{"compound": "B4 Ta2 Ti1", "space_group": "Immm, no. 71", "method": "LDA", "calculated bandgap energy [eV]": 0.0}
{"compound": "Al1 Au4 Ca2 Ga1 Mg2", "space_group": "C222, no. 21", "system": "biaxially strained by -3% in the (010) plane", "method": "r2SCAN", "cell volume per atom [Å³ per atom]": 21}